DFT results

Task: estimate the r²SCAN+rVV10 result for one Ca atom on an ideal, vacancy-free InSe ML membrane (freestanding) (where it lands) (remark: the spin state depends on the k-mesh).
Answer: site-projected moment of Ca (Hirshfeld scheme) 0.00 μ_B and N↑ − N↓ 0 μ_B

Q: What does r²SCAN+rVV10 give for one Ca atom on free-standing graphene with a six-atom hole (one ring) whose 6 rim atoms are replaced by O (where it lands) (remark: the spin state depends on the k-mesh)?
A: The site-projected moment of Ca (Hirshfeld scheme) is 0.71 μ_B and the N↑ − N↓ is 1.53 μ_B.